DFT results

| crystal | system | functional | remark | isotropic ¹¹⁵In hyperfine coupling [MHz] | principal ¹¹⁵In hyperfine value (smallest in size) [MHz] | principal ¹¹⁵In hyperfine value (middle in size) [MHz] | principal ¹¹⁵In hyperfine value (largest in size) [MHz] |
|---|---|---|---|---|---|---|---|
| amorphous InGaZnO4 with a low mass density of 4.75 g cm⁻³ | In atom (neighbours O at 2.01, 2.05, 2.10, 2.14 and 2.49 Å; nearest metal Zn at 2.91 Å; 2.79 Å from the defect) at interstitial H (charge 0; as H on metal; nearest metals In at 2.3 Å, In at 2.5 Å, In at 2.6 Å, Ga at 2.7 Å and In at 2.8 Å) | HSE06 on r2SCAN geometries | a learned potential made the glass; the structure isn't a minimum in HSE06; this method's Ga and In couplings were 30 to 70% too small in two measured radicals; the isotropic part lacks core polarization; this form is never the stable one in HSE06 | -51.7 | -50.2 | -51.8 | -53.2 |
| amorphous In-Ga-Zn oxide (In:Ga:Zn = 1:3:2) | In atom (neighbours O at 2.10, 2.11, 2.17, 2.17, 2.26 and 2.29 Å; nearest metal Ga at 2.93 Å; 5.03 Å from the defect) at an O vacancy holding one H (charge 0; as H on metal; the missing O was bonded to 1 In, 1 Ga and 1 Zn; nearest metals Zn at 1.8 Å, Ga at 1.8 Å, In at 2.5 Å, Ga at 3.1 Å and Zn at 3.2 Å) | HSE06 on r2SCAN geometries | not checked against measurements; a learned potential made the glass; this method's Ga and In couplings were 30 to 70% too small in two measured radicals; the isotropic part lacks core polarization; this form is never the stable one in HSE06 | 94.0 | 90.0 | 91.0 | 100 |
| amorphous indium gallium oxide with an atomic In:Ga ratio of 1:1 | In atom (neighbours O at 2.04, 2.05, 2.11 and 2.14 Å; nearest metal Ga at 3.37 Å; 4.79 Å from the defect) at an O vacancy (charge +1; the missing O was bonded to 3 Ga; nearest metals Ga at 1.9 Å, Ga at 2.2 Å, Ga at 2.2 Å, Ga at 3.3 Å and In at 3.3 Å) | LAK on r2SCAN geometries | not checked against measurements; a learned potential made the glass; it may ionize in a larger cell; the isotropic part lacks core polarization; this form is never the stable one in HSE06 | 159 | 155 | 156 | 165 |
| amorphous multicomponent oxide with In, Ga and Zn cations in a mole ratio of 1:1:2 | In atom (neighbours O at 1.99, 2.10, 2.13, 2.14 and 2.16 Å; nearest metal Zn at 3.03 Å; 4.24 Å from the defect) at interstitial H (charge 0; as H on metal; nearest metals Zn at 1.7 Å, In at 2.2 Å, Zn at 2.4 Å, Zn at 2.6 Å and Zn at 3.2 Å) | HSE06 on r2SCAN geometries | a learned potential made the glass; the structure isn't a minimum in HSE06; this method's Ga and In couplings were 30 to 70% too small in two measured radicals; the isotropic part lacks core polarization; this form is never the stable one in HSE06 | -26.9 | -23.5 | -28.3 | -28.9 |
| amorphous multicomponent oxide with In, Ga and Zn cations in a mole ratio of 2:1:1 | In atom (neighbours O at 2.14, 2.18, 2.19, 2.20, 2.27 and 2.29 Å; nearest metal Ga at 3.02 Å; 3.91 Å from the defect) at an O vacancy (charge +1; the missing O was bonded to 2 In and 1 Ga; nearest metals In at 1.9 Å, Ga at 2.2 Å, In at 2.2 Å, Zn at 3.8 Å and In at 3.9 Å) | r2SCAN | not checked against measurements; a learned potential made the glass; this method's Ga and In couplings were 30 to 70% too small in two measured radicals; the isotropic part lacks core polarization; this form is never the stable one in HSE06 | -21.2 | -20.9 | -21.2 | -21.4 |
| amorphous In-Ga-Zn oxide (In:Ga:Zn = 1:2:1) | In atom (neighbours O at 2.09, 2.14, 2.17, 2.18, 2.20 and 2.27 Å; nearest metal Zn at 3.03 Å; 4.89 Å from the defect) at an O vacancy (charge +1; the missing O was bonded to 1 In, 1 Ga and 1 Zn; nearest metals In at 1.9 Å, Zn at 2.0 Å, Ga at 2.7 Å, Zn at 3.4 Å and Ga at 3.5 Å) | r2SCAN | not checked against measurements; a learned potential made the glass; it may ionize in a larger cell; this method's Ga and In couplings were 30 to 70% too small in two measured radicals; the isotropic part lacks core polarization; this form is never the stable one in HSE06 | 101 | 99.0 | 99.0 | 105 |